crystal; symmetry; theory; rms displacement u_rms of O along [100] at T = 298 K [Å]; b-axis RMS displacement of O at 298 K [Å]; r.m.s. amplitude of thermal vibration of O along the c-axis at T = 298 K [Å]
La5Sn2O12; C2/m; DFT-r2SCAN; 0.088; 0.084; 0.088